DFT results

formula & symmetry & case & functional & remark & result \\
\hline
hydroxylated α-Al2O3(0001) surface (15.3 bridging OH nm⁻²) & - & reaction O-H* + SiH2I2 → O-SiH2I* + HI (first ligand exchange), periodic surface cell, 1.37 nm² & RPBE//r2SCAN+rVV10 & r2SCAN+rVV10 missed its lab check on barriers; the saddle covers only part of the step & E_a,fwd, largest local-minimum-to-saddle rise 0.50 eV; transition state energy with respect to the isolated reactants 0.71 eV \\
amorphous gallium zinc oxide with an atomic Ga:Zn ratio of 5:1 & - & O atom (neighbours Ga at 1.83 Å (which has 4 O), Ga at 1.84 Å (4 O), Zn at 2.02 Å (5 O)), sample 7, generated by quenching, no defect introduced, smeared by 1 eV, energy axis anchored to the peak position measured for ZnO & r2SCAN with a full core hole & such values missed their lab check; a learned potential made the glass & photon energy at which the O K-edge absorption cross section first reaches 0.25 Mb 532.73 eV; E_centroid (O K-edge XAS, 528–548 eV) 538.84 eV; O K-edge XAS peak position (1st of 2 peaks) 535.0 eV; energy position of oxygen K-edge XANES peak 2 of 2 545.3 eV \\
beta-Ga2O3 & C2/m & lithium-on-gallium substitution complexed with a tin-on-gallium substitution, charge +1, spin 1, on the Ga site with 4 O at a mean 1.84 Å and the Ga site with 6 O at a mean 2.00 Å, about Cs symmetry, nucleus: Ga with 4 O at 1.82 to 1.86 Å, 3.3 Å from the atom with the most spin & HSE06 & - & ⁶⁹Ga quadrupole coupling constant -18.6 MHz; quadrupole asymmetry parameter 0.75; atomic spin population (Voronoi partitioning) -0.003 electrons; s-orbital spin population in the atom's PAW sphere -0.002 electrons; l = 1 component of the spin population in the atom's PAW sphere -0.003 electrons; integrated d spin density inside the atomic PAW sphere 0.001 electrons \\
bare Ru(0001) & - & band of the antisymmetric C-H stretch of CH3 bonded to two Ru (one mode per cell) at the reacting site after the step AlMe3 → AlMe2* + Me*, 1.0 nm² cell & r2SCAN+rVV10 & such values missed their lab check in r2SCAN+rVV10; the product may have lower forms & ω_harm 3040 1/cm; band position with Morse anharmonic correction 2902 1/cm; harmonic band position after H → D exchange 2251 1/cm \\
Zn2SnO4 (P4122) with 6.25% F substitution for O (3.1×10²¹ cm⁻³) & - & neutral charge state, periodic dopant images, 3 Zn and 1 Sn nearest neighbours, cell held at the pristine r2SCAN lattice, site symmetry 1, SOC neglected & r2SCAN & not checked against measurements; another form is close in energy, and other methods may prefer it & energy shift upon doping of the lowest component of the split valence band maximum -0.053 eV; SW of the lowest VBM sublevel 43 %; energy of the second-lowest VBM-derived level in the doped crystal relative to the undoped VBM 0.053 eV; spectral weight of the second-lowest sublevel of the split valence band edge 32 % \\
amorphous In-Ga-Zn oxide (In:Ga:Zn = 2:3:1) & - & Ga atom (bonded to 4 O at 1.80 to 2.02 Å), defect-free, quenched sample 6 & LAK on r2SCAN geometries & such values missed their lab check; a learned potential made the glass & ⁷¹Ga QCC (C_Q) 35.0 MHz \\
antiferrodistortive TiSrO3 & - & magnesium-on-titanium substitution, net spin moment: 0 μB for charge 0, 1 μB for charge -1, metastable defect configuration for charge -1 & DD-r2SCAN & one charge is never the lowest (negative U); one vibration describes it poorly; depends on the cell's size; may include a distortion of the host itself; from an extrapolated curve; such barriers missed their lab check, and real ones can be far lower & classical electron capture barrier at charge 0 from the configuration coordinate diagram 0.20 eV; electron capture barrier from Marcus theory (initial charge state 0) 0.09 eV; Marcus-theory energy barrier to hole capture, initial charge -1 0.59 eV \\
amorphous Ga-Zn oxide (Ga:Zn = 1:1) & - & O atom (bonded to 2 Ga and 1 Zn; 3.59 Å from the defect) at interstitial H (charge +1; as a hydroxyl; nearest metals Ga at 2.4 Å, Ga at 2.5 Å, Ga at 2.6 Å, Zn at 2.9 Å and Zn at 3.1 Å) & r2SCAN & not checked against measurements; a learned potential made the glass; includes a lasting rearrangement of the glass; without the cell's charged background, about 0.2 eV higher per unit of positive charge; with the core hole its sign may differ & ΔE_B(O 1s, initial state) with respect to the pristine-film O average -0.12 eV; O 1s binding energy shift without final-state effects, relative to the same atom in the absence of the defect 0.02 eV \\
S occupying one C site near the interface between (11-20)-oriented 4H-SiC and its SiO2 overlayer & - & depth 2.2 Å in 4H-SiC, interface 1 & TASK & one site in one model; one charge is only metastable; the same calculation in HSE06 missed its lab check & thermodynamic transition level ε(0/-1) relative to the 4H-SiC valence band maximum 3.35 eV \\
reaction HfH(cyclo[CCHCHCHCH])Cp(NH)* → HfHCp(NH)* + cyclo[CCHCHCHCH]* on Hf/N-terminated HfN(100) & - & - & harmonic transition-state theory on rev-vdW-DF2 & this method missed its lab check on barriers; only an estimate, as no saddle converged & base-10 logarithm of the forward reaction rate constant in s⁻¹ at 200 °C -2.2; base-10 logarithm of the forward reaction rate constant in s⁻¹ at 300 °C 0.3; base-10 logarithm of the forward reaction rate constant in s⁻¹ at 400 °C 2.2; log₁₀(k_−1/s⁻¹), reverse step, per site with θ = 1 for each reacting adsorbate, T = 300 °C 5.7 \\
GaSb & F-43m & antimony recoil atom, 4-fold coordinated by Ga, 144 atoms in the cell, 0 K, knock-on direction ≈3° from [110] and 33° from an outward bond vector, Sb atom 4.3 Å ahead and 0.2 Å off that line & r2SCAN molecular dynamics & - & peak displacement of the struck atom (6.91 eV recoil) 1.85 Å; peak displacement of the struck atom (8.29 eV recoil) 2.14 Å; peak displacement of the struck atom (9.95 eV recoil) 2.40 Å; peak displacement of the struck atom (11.9 eV recoil) 2.64 Å; peak displacement of the struck atom (14.3 eV recoil) 2.91 Å; peak displacement of the struck atom (15.7 eV recoil) 3.09 Å \\
bare, unpassivated (10-10) AlN & - & C atom (in C9H24HfN3; bonded to 2 H, N and C; one of 3 alike) of reacted Hf(NEtMe)4 (split into C9H24HfN3 (on Al and N) and C3H8N (on Al)), adsorbed at an areal density of 0.59/nm² & r2SCAN+rVV10 & other products may be lower & length of the C–H bond 1.09 Å; length of the C–N bond 1.48 Å; bonded C–C distance 1.54 Å; vertical distance above the highest heavy atom of the adsorbate-free surface 2.4 Å \\
LiF(100) facet & - & reaction Li* + F* + N2H4(g) → Li vacancy + LiF(N2H4)(g) at a top Li atom (originally bonded to 5 F), 1.18 nm^2 surface supercell & HSE06-D3(BJ)//r2SCAN+rVV10 & not checked against measurements & net reaction energy per atom removed 3.19 eV \\
HfSiO4 & I41/amd & Co on Hf's site, charge 0, spin 5/2, about Cs symmetry, nucleus: Si with 4 O at 1.58 to 1.66 Å, 3.3 Å from the atom with the most spin & HSE06 & the isotropic part lacks core polarization & isotropic part of the ²⁹Si hyperfine tensor 5.92 MHz; A_dip(²⁹Si) (A∥ = A_iso + 2A_dip) -0.27 MHz \\
Si-I & - & substitutional zinc impurity complexed with nickel at an interstitial site, charge -1, spin 1/2, about Cs symmetry, nucleus: Ni with 5 Si at 2.30 to 2.34 Å and 1 Zn at 2.38 Å, part of the defect and with the most spin & PBEsol on HSE06 geometries & transition-metal guests' couplings missed their lab check; much of the isotropic part may be the PAW potential's error; the orbital term is left out, and may be large & isotropic component of the nickel-61 hyperfine tensor 21.7 MHz \\
amorphous In-Ga-Zn oxide (In:Ga:Zn = 5:1:6) & - & O atom (bonded to 2 In and 2 Ga; 3.62 Å from the defect) at an O vacancy holding one H (charge +1; as H on metal; the missing O was bonded to 3 In; nearest metals In at 2.1 Å, In at 2.3 Å, In at 2.5 Å, Zn at 3.4 Å and In at 3.5 Å) & r2SCAN & not checked against measurements; a learned potential made the glass; without the cell's charged background, about 0.2 eV higher per unit of positive charge; with the core hole its sign may differ & ΔE_B(O 1s, initial state) with respect to the pristine-film O average 0.90 eV; O 1s binding energy shift without final-state effects, relative to the same atom in the absence of the defect -0.03 eV \\
originally adsorbate-free amorphous InGaZnO4 following oxygen-to-chlorine exchange (7.7 O removed per nm², 2 Cl added per O removed) & - & 1.16 nm^2 surface supercell & r2SCAN+rVV10 & a rebuilt layer, which a real surface needn't reach; from a provisional projection; one patch of a glass that a learned potential made & average Zn-O back-bond ICOHP before surface modification (bonds that stay intact, surface Zn that receives 1 added Cl) -2.01 eV; final-state average ICOHP of the unbroken back bonds to O of surface Zn atoms having 1 added Cl neighbours -1.77 eV \\
amorphous In-Ga-Zn-O (In:Ga:Zn = 1:1:2) & - & Ga atom (bonded to 4 O; 3.73 Å from the defect) (the higher in coupling of 2 such) at an O vacancy with one H 4.8 Å away (charge -1; as H on metal; the missing O was bonded to 1 In and 2 Zn; the metals nearest to the vacant site are In at 1.4 Å, Zn at 2.0 Å, Zn at 2.5 Å, Zn at 3.1 Å and Zn at 3.3 Å) & HSE06 on r2SCAN geometries & such values missed their lab check; a learned potential made the glass; metals trap two of the electrons, and in HSE06 such forms are almost never as stable as charge +1; the sign means little, as η is near 1 & ⁷¹Ga QCC (C_Q) 12.0 MHz \\
Co at the Σ3(112)[1-10] symmetric tilt GB in fcc Rh & - & substitutional (Rh replaced), solute loading 5.65 atoms per nm² & LDA + Landauer transport & the same calculation in r2SCAN missed its lab check on pure metals' clean boundaries; the functionals differ widely on the added resistance; what a magnetic solute adds depends strongly on the functional; may not be converged & segregation-induced change in GB specific resistance 0.018 fΩ m²; RA 0.402 fΩ m²; mean electron reflection probability 48.1 %; Landauer–Büttiker conductance per unit area 1.195 ×10¹⁵ S/m² \\
Nb4N3 & I4/mmm & vacancy-mediated migration of yttrium, replacing niobium, with a niobium-site vacancy as its partner & optB86b-vdW on r2SCAN geometries & not checked against measurements; activation energies built on it missed their lab check & barrier to migration parallel to the (001) plane 3.87 eV; upper-bound activation energy for migration in three dimensions 4.59 eV; highest saddle-point energy for solute jumps, relative to the most stable solute–vacancy pair 3.87 eV \\
gas-phase abstraction reaction of Br atoms with Ga(CH3)3 to give Ga(CH2)(CH3)2 and HBr & - & - & r2SCAN-D4//ωB97X-D3(BJ) & - & heat of reaction ΔH at 298 K 32.7 kJ mol⁻¹ \\
α-cristobalite SiO2(101) surface with 4.9 single silanol groups per nm² & - & band of the O-H stretch of OH bonded to Si (one mode per cell) at the reacting site after the step O-SiMe3* + SiH2Cl2 → O-SiH2Cl* + SiMe3Cl (earlier: SiMe3(NMe2) binds at O-H and loses NMe2 as HNMe2), supercell cross-section 1.6 nm² & r2SCAN+rVV10 & such values missed their lab check in r2SCAN+rVV10; the product may have lower forms & ω_harm 3834 1/cm; band position with Morse anharmonic correction 3649 1/cm; harmonic band position after H → D exchange 2792 1/cm \\
wurtzite GaN & - & beryllium-on-gallium substitution complexed with fluorine at an interstitial site, charge -1, spin 1/2, about Cs symmetry, nucleus: N with 4 Ga at 1.92 to 1.97 Å, 2.64 Å from the atom with the most spin & r2SCAN on HSE06 geometries & - & quadrupolar coupling constant C_Q for nitrogen-14 -0.42 MHz; atomic spin population (Voronoi partitioning) 0.079 electrons \\
CH3CH(CH3)OH* dissociation to CH3CH(CH3)O* + H* on I/Mo(110) with 5.3 I atoms/nm² & - & cell cross-section 1.12 nm^2 & rev-vdW-DF2 & - & oxygen-hydrogen distance in the activated complex (bond being broken) 1.31 Å; rigid-slab imaginary frequency at the first-order saddle point, given as a positive number 1346 1/cm; q_ads(TS), net Bader charge -0.47 e; ΔE_ZPE‡ for the forward reaction -0.18 eV \\